rhombohedral Mn5Al8 / PBEsol+DMFT / highest long-lived on-site d-electron moment in the paramagnetic (PM) phase: 2.336 μ_B / largest equal-time local magnetic moment of any d shell: 2.862 μ_B
Co3Ge2 (10-11) [R-3m], 4.2 Å slab / LDA / work function φ: 4.59 eV
CoNi2Zn [I4/mmm], Pt_Co defect, substitution level 1/8 / PBEsol (remark: doubtful) / net spin magnetisation per cell: 17.31 μ_B
NaN3 [R-3m], (10-10) surface, 10.5 Å film / LDA / ionization potential (IP): 4.31 eV
CaZnGe [P-6m2] / PBEsol / lattice parameter along the a axis: 4.214 Å / c-axis lattice parameter: 12.46 Å / mass density: 4.631 g/cm³ / mean NN distance: 2.680 Å / smallest interatomic separation: 2.433 Å
Zr3CoGe2 [Pnma] / HSE12 / calculated band gap: 0.00 eV
BaMgAu2 [R-3m] / MACE-MPA-0 (machine-learned potential) / minimum optical phonon frequency ω_min at the Γ point (imaginary modes negative): 59.48 cm^-1
TiCo2Al (100) [Imm2], 6.2 Å slab / PBEsol / net magnetic moment μ: 0.19 Bohr magnetons per atom
SrPbCa2Zn2S6 [Amm2] / TASK / electron effective mass: 0.62 mₑ
BaCaCuAl [R3m], neutral V_Al defect, relative to the pure elements, supercell of 28 atoms / MACE-MPA-0 (machine-learned potential) / formation energy E_f: 0.79 eV
ordered W0.6Mo0.4S1.4Se0.6 [Cm] / PET-OMat-S (machine-learned potential) (remark: doubtful: it includes the strain energy of another functional's geometry) / formation enthalpy: -0.76 eV/atom
CsKS [Pnma] / TASK / photon energy at which the absorption coefficient reaches 10 μm⁻¹: 5.544 eV / 589 nm reflectivity: 7.252 % / refractive index n (λ = 589 nm): 1.737 / k (589 nm): 0.000 / refractive index n (λ = 193 nm): 2.221 / k (193 nm): 0.838